Relaxed structures from a DFT study of an O vacancy near the interface of amorphous Al2O3 on ZnO(11-20)

They can include metastable forms and reference structures, such as a clean host or a free molecule. Learned potentials proposed many of the starting structures, and made any amorphous part.

A periodic cell (Al100O277Zn128, charge +1, net moment 1 μB), relaxed in HSE06:
505
Lattice="11.2082 10.4233 0 -11.2082 10.4233 0 0 0 24.4161" pbc="T T T"
Zn -3.714 13.15 0.24
Zn 7.571 13.09 0.236
O -1.619 1.728 0.528
O -7.266 7.172 0.496
O 3.927 7.161 0.492
O -3.619 4.576 0.643
Zn 3.813 5.15 0.591
O 7.52 10.037 0.613
O -3.653 10.066 0.573
Zn -1.658 10.229 0.581
O -1.499 12.179 0.573
Zn 3.836 15.594 0.601
Zn 1.807 2.585 0.718
O 1.822 4.602 0.7
Zn 9.494 10.202 0.695
O -3.692 15.053 0.694
O 1.861 15.076 0.725
O -1.737 7.304 0.81
Zn 1.994 7.943 0.776
Zn 7.585 7.925 0.842
Zn -3.576 7.956 0.804
O -9.222 9.807 0.797
O 1.992 9.838 0.808
O -7.458 12.505 0.798
O 3.786 12.524 0.832
Zn 1.875 13.077 0.794
Zn 1.979 18.329 0.751
Zn -1.887 5.274 0.915
Zn -7.477 10.491 0.906
Zn 3.736 10.517 0.926
O -1.786 17.676 0.899
Zn -1.927 15.641 0.96
Zn -0.887 2.522 2.225
Zn -4.547 5.185 2.204
O -4.507 12.52 2.183
O 6.715 12.508 2.205
O 1.011 1.97 2.349
O -0.815 4.521 2.349
O 4.698 4.647 2.267
O -4.519 7.193 2.323
Zn -6.373 7.811 2.251
Zn 4.799 7.811 2.263
O -6.344 9.804 2.317
O -0.831 9.786 2.332
O 4.846 9.801 2.338
Zn -10.176 10.398 2.349
Zn -4.492 10.564 2.287
Zn 6.694 10.559 2.329
Zn -0.857 12.945 2.268
O 4.741 15.082 2.265
Zn -4.598 15.624 2.266
Zn 1.025 5.215 2.449
O 1.12 7.174 2.41
O 6.65 7.202 2.374
Zn -0.732 7.83 2.415
O 10.377 9.774 2.389
Zn 1.028 10.42 2.357
O 1.049 12.411 2.38
Zn -6.361 13.1 2.366
Zn 4.878 13.114 2.396
O -0.807 14.946 2.377
O 1.111 17.613 2.41
Zn 1.029 15.658 2.455
Zn -0.744 18.24 2.469
O -1.736 1.97 3.914
O -3.627 4.604 3.895
O -7.297 7.213 3.895
O 3.893 7.204 3.91
Zn -3.591 7.803 3.95
O -3.607 9.794 3.881
O 7.601 9.793 3.91
O -7.319 12.392 3.928
O -1.741 12.389 3.929
O 3.903 12.398 3.946
Zn -3.606 13.045 3.854
Zn 7.609 13.051 3.867
O -3.634 15.021 3.916
Zn 3.881 15.656 3.943
Zn 2.005 2.565 3.956
O 2.005 4.549 3.987
Zn -1.751 5.172 3.987
Zn 3.857 5.224 3.952
O -1.719 7.157 3.98
Zn 2.028 7.833 4.02
Zn 7.607 7.805 3.983
O -9.185 9.808 3.978
O 2.013 9.807 3.983
Zn -7.307 10.404 3.952
Zn -1.738 10.407 3.961
Zn 3.888 10.41 3.971
Zn 9.464 10.416 4.003
Zn 2.026 13.007 3.991
O 2.023 14.99 3.99
Zn -1.758 15.59 4.012
O -1.734 17.573 4.023
Zn 2.043 18.258 4.014
Zn -0.782 2.565 5.544
O 4.807 4.567 5.549
Zn -4.516 5.193 5.538
Zn -4.499 10.398 5.539
O -4.503 12.383 5.508
O 6.712 12.385 5.519
O 4.817 14.996 5.548
O 1.091 1.952 5.59
O -0.785 4.546 5.581
Zn 1.082 5.173 5.621
O -4.504 7.174 5.58
O 1.096 7.156 5.619
O 6.691 7.168 5.605
Zn -6.37 7.795 5.551
Zn -0.779 7.78 5.597
Zn 4.827 7.793 5.559
O -6.37 9.773 5.553
O -0.79 9.764 5.574
O 4.832 9.771 5.565
O 10.426 9.763 5.596
Zn -10.122 10.395 5.601
Zn 1.078 10.396 5.606
Zn 6.701 10.401 5.561
O 1.093 12.377 5.603
Zn -6.375 13.006 5.553
Zn -0.784 12.984 5.554
Zn 4.843 13.012 5.57
O -0.777 14.966 5.595
Zn -4.527 15.611 5.557
Zn 1.088 15.601 5.623
O 1.104 17.584 5.614
Zn -0.772 18.203 5.621
O -3.57 4.535 7.139
O -3.564 9.747 7.149
Zn -3.556 12.97 7.139
Zn 7.657 12.977 7.147
O -3.57 14.953 7.149
O -1.681 1.924 7.186
Zn 2.042 2.558 7.212
O 2.03 4.539 7.224
Zn -1.697 5.147 7.227
Zn 3.896 5.168 7.194
O -1.695 7.131 7.214
O 3.908 7.149 7.186
O -7.291 7.152 7.178
Zn -3.563 7.769 7.207
Zn 2.037 7.77 7.242
Zn 7.645 7.767 7.221
O 7.646 9.746 7.162
O -9.171 9.751 7.201
O 2.03 9.751 7.206
Zn -7.301 10.381 7.176
Zn -1.695 10.361 7.232
Zn 3.899 10.382 7.186
Zn 9.513 10.365 7.244
O -1.685 12.344 7.191
O -7.292 12.364 7.171
O 3.917 12.365 7.181
Zn 2.044 12.984 7.224
O 2.036 14.965 7.226
Zn -1.697 15.566 7.238
Zn 3.901 15.594 7.191
O -1.697 17.55 7.23
Zn 2.045 18.194 7.239
Zn -0.733 2.515 8.809
O -0.753 4.496 8.834
O 4.84 4.534 8.809
Zn -4.492 5.15 8.76
Zn -0.74 7.741 8.82
Zn -6.346 7.764 8.799
Zn 4.857 7.762 8.803
O -6.35 9.739 8.773
O 4.855 9.739 8.78
Zn -4.473 10.346 8.795
Zn 6.731 10.346 8.803
Zn -10.098 10.369 8.829
Zn 1.104 10.367 8.836
O -4.458 12.33 8.78
O 6.752 12.331 8.784
Zn -0.737 12.934 8.813
Zn -6.323 12.974 8.775
Zn 4.887 12.975 8.784
O -0.752 14.916 8.844
O 4.843 14.958 8.807
Zn -4.494 15.569 8.768
Zn -0.736 18.163 8.83
O 1.149 1.929 8.861
Zn 1.114 5.127 8.871
O -4.477 7.129 8.852
O 1.131 7.114 8.876
O 6.727 7.126 8.862
O -0.756 9.72 8.851
O 1.147 12.351 8.866
Zn 1.114 15.548 8.872
O 1.135 17.536 8.872
O -0.75 20.142 8.855
O -3.541 4.484 10.328
O -3.544 14.907 10.336
O -1.622 1.828 10.441
Zn 3.918 5.135 10.44
O -7.245 7.115 10.431
O -1.649 7.065 10.427
O 3.958 7.117 10.434
O -9.156 9.708 10.405
O -3.515 9.676 10.368
O 2.045 9.71 10.414
O 7.694 9.675 10.372
Zn -7.299 10.368 10.379
Zn 3.902 10.365 10.385
O -1.623 12.25 10.446
O -7.218 12.354 10.4
O 3.988 12.352 10.406
Zn -3.484 12.925 10.375
Zn 7.725 12.927 10.378
Zn 3.919 15.556 10.437
O -1.649 17.485 10.433
Zn 2.119 2.535 10.481
O 2.045 4.529 10.498
Zn -1.665 5.071 10.492
Zn -3.514 7.71 10.466
Zn 2.088 7.744 10.47
Zn 7.694 7.707 10.47
Zn 9.57 10.254 10.55
Zn 2.116 12.957 10.484
O 2.047 14.95 10.497
Zn -1.667 15.49 10.502
Zn 2.094 18.166 10.463
Zn -1.638 10.253 10.555
O -6.28 9.73 11.942
O 4.928 9.731 11.945
Zn -0.579 2.368 12.012
Zn -4.398 5.079 12.007
O -4.407 12.257 12.049
Zn -0.583 12.789 12.021
Zn -4.399 15.503 12.017
O 1.305 1.792 12.146
O -0.678 4.345 12.081
Zn -0.744 7.613 12.083
Zn -6.323 7.737 12.068
Zn 4.876 7.737 12.072
Zn -10.007 10.24 12.139
Zn -4.391 10.224 12.07
Zn 6.816 10.225 12.069
O 1.304 12.214 12.148
O 6.799 12.257 12.053
Zn -6.314 12.917 12.069
Zn 4.889 12.908 12.076
O -0.68 14.768 12.092
O -6.308 14.941 12.096
O 4.904 14.931 12.09
Zn -0.741 18.028 12.089
Zn 1.163 5.09 12.228
O -4.468 7.062 12.242
O 6.737 7.067 12.25
O 1.222 7.154 12.242
O -0.69 9.596 12.217
Zn 1.198 10.236 12.158
Zn 1.162 15.506 12.229
O 1.225 17.572 12.238
O -0.686 20.016 12.205
O -3.19 4.127 13.134
O -3.191 14.551 13.143
O -1.977 6.508 13.213
O -3.142 9.256 13.197
O 8.071 9.266 13.203
O -8.544 9.41 13.215
O 2.666 9.409 13.226
O -1.982 16.927 13.217
O 2.471 4.176 13.413
O 3.753 6.783 13.412
O -7.474 12.034 13.373
O -1.9 11.959 13.428
O 3.729 12.027 13.388
O 9.306 11.958 13.427
Al -3.445 12.871 13.436
Al 7.763 12.872 13.437
O 2.474 14.596 13.404
O 3.763 17.197 13.408
Al -7.058 10.327 13.519
Al 4.153 10.32 13.524
Al -1.541 4.821 13.642
Al 4.01 5.029 13.604
Al -3.349 7.555 13.591
Al 7.864 7.562 13.586
Al 2.288 7.756 13.588
Al 4.016 15.441 13.594
Al 2.303 18.174 13.569
Al 2.182 2.394 13.748
Al 2.178 12.823 13.743
Al -1.543 15.241 13.658
Al -1.625 9.942 13.913
Al 9.602 9.946 13.891
O 0.587 2.874 14.379
O 0.216 5.547 14.352
O 0.58 13.291 14.378
O 0.217 15.963 14.362
O -5.689 9.997 14.49
O 5.526 9.996 14.494
O -0.104 0.279 14.588
O -0.117 10.685 14.621
Al -0.809 1.959 14.846
O -1.286 8.34 14.844
O -4.415 12.439 14.831
O 6.807 12.425 14.839
O -1.246 18.767 14.818
Al -0.814 12.372 14.856
O 4.922 14.65 14.867
O -6.276 14.658 14.865
O -1.681 3.707 15.074
Al -0.077 7.072 15.144
O 1.348 8.121 15.089
O -1.683 14.131 15.094
Al -0.046 17.495 15.148
O 1.382 18.542 15.079
Al 1.302 4.356 15.292
O -3.697 7.306 15.338
O 7.535 7.352 15.345
Al 1.284 14.763 15.31
Al -4.424 10.709 15.391
Al 6.804 10.691 15.389
O -2.664 10.397 15.521
O 8.569 10.377 15.533
Al -10.186 9.867 15.645
O 2.758 5.568 15.707
Al 0.984 9.857 15.716
O -8.771 10.83 15.683
O 2.734 15.978 15.726
O 2.528 3.011 15.8
O 2.423 10.783 15.751
O 2.521 13.416 15.798
Al 6.159 13.638 15.969
Al -5.041 13.667 15.956
Al 3.796 4.174 16.265
O -4.343 4.844 16.275
O -6.23 7.716 16.346
O 4.991 7.721 16.342
Al -2.246 7.8 16.277
Al 3.784 14.588 16.266
O -4.334 15.305 16.268
Al -2.21 18.263 16.258
Al -4.912 6.516 16.443
Al 6.327 6.552 16.437
O -1.07 1.842 16.62
O -0.911 6.661 16.64
O -1.075 12.246 16.617
O -0.893 17.107 16.642
Al -1.222 3.608 16.768
Al -8.044 11.961 16.842
Al -1.243 13.997 16.798
O 0.374 4.389 16.871
Al 3.164 11.943 16.859
O -6.541 13.134 16.948
O 4.659 13.125 16.948
O 0.357 14.79 16.889
Al 3.453 6.758 16.98
Al 3.429 17.184 16.981
O -4.875 10.528 17.079
O 6.375 10.487 17.083
Al -1.763 10.611 17.086
Al 9.484 10.632 17.076
O -0.095 20.159 17.127
O -0.123 9.741 17.215
O -3.913 13.201 17.361
O 7.288 13.157 17.382
O 4.546 5.389 17.485
O 4.548 15.823 17.476
Al -6.191 9.149 17.603
Al 5.034 9.14 17.622
O 1.738 6.836 17.725
O -2.517 8.801 17.677
O 8.773 8.8 17.708
O 1.701 17.263 17.727
O -7.29 10.51 17.82
Al -3.781 4.573 17.928
O 3.968 10.52 17.861
Al -3.774 15.019 17.924
Al 0.194 5.934 17.97
O -4.006 6.577 18.01
Al 0.176 16.322 17.974
O -3.996 17.031 18.015
O -2.009 4.446 18.135
Al -4.176 11.712 18.226
Al 7.034 11.673 18.246
O -2.001 14.89 18.16
O -7.382 7.947 18.389
O 3.874 7.925 18.404
O -9.066 12.05 18.428
O 2.159 12.035 18.44
O -2.531 11.176 18.625
O 8.712 11.123 18.671
Al -0.14 19.414 18.733
O 2.783 4.176 18.897
Al -3.635 8.093 18.861
Al 7.599 8.109 18.869
Al -0.098 9.056 18.865
O 2.773 14.597 18.858
Al 4.51 4.503 19.038
Al 4.496 14.934 19.03
Al 1.337 3.08 19.112
O -0.514 7.334 19.125
Al 2.36 7.676 19.141
O -5.084 9.101 19.124
O 6.153 9.117 19.147
Al 1.331 13.482 19.098
O -0.536 17.726 19.139
Al 2.319 18.116 19.137
Al -8.396 10.572 19.156
Al 2.846 10.578 19.188
O -4.94 14.616 19.239
O 6.247 14.603 19.236
O -9.648 9.285 19.289
O 1.639 9.268 19.31
O -0.333 2.414 19.411
O 0.393 4.772 19.392
O -0.341 12.846 19.355
O 0.41 15.198 19.422
Al -1.23 4.009 19.727
Al -1.223 14.409 19.752
O -4.912 11.916 19.917
O 6.313 11.899 19.933
Al -1.517 11.718 20.072
Al 9.625 11.801 20.067
O -0.813 9.983 20.195
O -2.58 2.842 20.271
O -2.55 13.24 20.313
Al -5.485 10.265 20.417
Al 5.723 10.263 20.449
O 2.193 6.662 20.483
O -3.063 7.75 20.485
O 8.167 7.791 20.502
Al -4.227 13.576 20.513
Al 6.951 13.577 20.517
O 2.159 17.108 20.48
Al -1.417 6.989 20.634
O -7.299 10.296 20.612
Al 2.295 15.259 20.633
Al 2.341 4.828 20.681
O 3.924 10.326 20.657
Al -1.416 17.438 20.672
O 4.201 4.746 20.786
O 4.173 15.192 20.769
O 1.775 3.058 20.886
O -1.734 5.262 20.89
O 1.776 13.481 20.865
O -1.692 15.702 20.929
O -0.16 18.299 21.711
O -4.338 4.375 21.815
O -0.179 7.65 21.757
O -4.579 9.658 21.811
O 6.635 9.659 21.842
O 10.056 11.32 21.814
O -4.312 14.832 21.8
Al -0.33 9.976 21.953
O -9.813 10.532 21.998
O 1.382 10.617 22.043
O -1.051 11.646 21.962
Al 5.296 5.09 22.101
O -5.743 6.842 22.137
O 5.465 6.85 22.137
Al 1.598 7.134 22.116
Al -4.104 7.787 22.093
Al 7.096 7.809 22.115
Al 5.278 15.51 22.089
Al 1.623 17.54 22.139
Al -0.235 20.178 22.129
Al 1.685 1.918 22.159
Al 1.652 12.422 22.201
Al -8.032 10.091 22.303
Al 3.138 10.135 22.334
O 1.792 15.722 22.326
O 1.811 5.308 22.364
Al -2.53 4.928 22.494
O -8.253 8.269 22.524
O 2.933 8.295 22.517
Al -2.554 15.386 22.503
O -7.88 11.967 22.669
O 3.302 12.016 22.721
O -2.721 6.795 22.758
O -2.691 17.263 22.763
O -2.351 3.24 22.965
O -2.422 13.751 23.118
Al -1.115 2.12 23.281
O 0.633 2.502 23.447
Al -6.61 7.921 23.399
Al 4.569 7.929 23.394
O -1.064 9.255 23.412
Al -1.085 12.723 23.366
Al -1.01 7.404 23.521
O 0.675 13.268 23.477
O -6.583 14.583 23.479
O 4.619 14.598 23.482
O -0.906 5.324 23.579
O -6.681 9.805 23.556
O 4.511 9.816 23.572
Al -4.842 10.166 23.58
Al 6.346 10.162 23.611
O -5.085 12 23.61
O 6.131 11.996 23.627
Al -6.658 12.807 23.643
O -0.923 15.771 23.612
O -0.999 19.62 23.61
Al 4.564 12.826 23.664
Al 0.828 15.468 23.735
Al -1.017 17.765 23.66
Al 0.838 5.222 23.782
O 6.383 8.246 23.799
O -4.804 8.255 23.78
O 0.86 7.054 23.9
O 0.847 17.426 23.86
